Simulation summary

compound  symmetry  method  r2SCAN electron mean free path at room temperature [nm]
Pd3Au2Cd  P-3m1  phonons alone in r2SCAN, at 300 K  45.9
Be1 C1 Hf1  P6₃/mmc, no. 194  phonons alone in r2SCAN, at 300 K  28.7
Ga2 La1 Ni1  Cmcm, no. 63  phonons alone in r2SCAN, at 300 K  2.4
Ga1 Ni1 Pd2 Te2  P6₃/mmc, no. 194  phonons alone in r2SCAN, at 300 K  5.1
Si2 V1  Ccce, no. 68  phonons alone in r2SCAN, at 300 K  4.3
Ag1 Dy1 Mg1 Pd1  F-43m, no. 216  phonons alone in r2SCAN, at 300 K  5.0
Ga2 Li1  P6₃/mmc, no. 194  phonons alone in r2SCAN, at 300 K  6.7
CoNi3Be4  Im-3m  phonons alone in r2SCAN, at 300 K  43.8